Computed values

compound; symmetry; method; single-crystal elastic constant C44 [GPa]; single-crystal elastic constant C55 [GPa]; single-crystal elastic constant C66 [GPa]; single-crystal elastic constant C15 [GPa]; single-crystal elastic constant C25 [GPa]; single-crystal elastic constant C35 [GPa]
V2OF7; Cm; r2SCAN+U+rVV10 and HSE06; 1.5; 17.4; 1.8; -5.4; 0.9; -5.2